First-principles data

Q: What does r2SCAN give for Ba3ScIr2O9 [P63/mmc] (remark: the magnetic order is undecided)?
A: The net spin moment is 0.05 Bohr magnetons per atom.

Task: estimate the HSE06 result for MgGeTeO6 [P-31c].
Answer: net spin moment 0.00 Bohr magnetons per atom

Q: What does r2SCAN give for Ba2AuZn3 [Fmmm]?
A: The net spin moment is 0.00 Bohr magnetons per atom.

Task: estimate the r2SCAN+rVV10 result for GaNdSb2 [I-42d] (remark: 4f moments left out).
Answer: net spin moment 0.00 Bohr magnetons per atom

Task: estimate the HSE06+D3 result for AlInAuCuTe4 [I-4].
Answer: net spin moment 0.00 Bohr magnetons per atom

Q: What does r2SCAN give for Sr2GaSbO6 [I4/m]?
A: The net spin moment is 0.00 Bohr magnetons per atom.

Task: estimate the r2SCAN+U result for V2ZrRb2O8 [P-3].
Answer: net spin moment 0.00 Bohr magnetons per atom

Task: estimate the r2SCAN0 result for orthorhombic perovskite GaLaO3.
Answer: net spin moment 0.00 Bohr magnetons per atom

Q: What does r2SCAN+U+rVV10 give for Cr8Mg3AgF48 [P-1] (remark: the magnetic order is undecided)?
A: The net spin moment is 0.12 Bohr magnetons per atom.

Q: What does r2SCAN give for cubic Laves phase Ir2Nd (remark: 4f moments left out)?
A: The net spin moment is 0.00 Bohr magnetons per atom.
In the lab, it shows a saturation moment per atom of 0.49 μB (cubic Laves).

Q: What does r2SCAN+rVV10 give for GaAg9Se6 [P213]?
A: The net spin moment is 0.00 Bohr magnetons per atom.

Q: What does r2SCAN+rVV10 give for Rh2FeTe4 [C2/m]?
A: The net spin moment is 0.00 Bohr magnetons per atom.

Task: estimate the r2SCAN result for TaW7 [R-3m].
Answer: net spin moment 0.00 Bohr magnetons per atom

Q: What does r2SCAN give for ThCeSi4 [I-4m2] (remark: the magnetic order is undecided)?
A: The net spin moment is 0.00 Bohr magnetons per atom.

Task: estimate the HSE06 result for Sr3ZnV12O32 [Cm] (remark: the magnetic order is undecided).
Answer: net spin moment 0.08 Bohr magnetons per atom

Task: estimate the HSEsol result for BaSeF [Cmce].
Answer: net spin moment 0.00 Bohr magnetons per atom

Q: What does r2SCAN+U give for Fe7Si4O16 [P21/c]?
A: The net spin moment is 0.00 Bohr magnetons per atom.

Task: estimate the r2SCAN result for Mo2VTi [Fm-3m].
Answer: net spin moment 0.00 Bohr magnetons per atom

Task: estimate the r2SCAN+rVV10 result for ScSnTe3 [P21/m].
Answer: net spin moment 0.00 Bohr magnetons per atom

Q: What does r2SCAN give for Ni4Pd [Immm]?
A: The net spin moment is 0.68 Bohr magnetons per atom.

Q: What does r2SCAN give for Bi2MgMnO6 [R3]?
A: The net spin moment is 0.00 Bohr magnetons per atom.

Q: What does r2SCAN+U give for BaSr7Cu8F32 [I422] (remark: the magnetic order is undecided)?
A: The net spin moment is 0.00 Bohr magnetons per atom.

Task: estimate the r2SCAN result for Ir2MnTi [P4/mmm].
Answer: net spin moment 0.00 Bohr magnetons per atom

Q: What does LDA give for Sn3Zr5 [P63/mcm]?
A: The net spin moment is 0.00 Bohr magnetons per atom.